DFT results

MACE-MPA-0 (machine-learned potential) gives Ta2MoPt (No. 123) a formation energy of -0.36 eV per atom.

DFT (PBEsol) gives TiNbMo6 (No. 123) a formation energy of -0.11 eV per atom.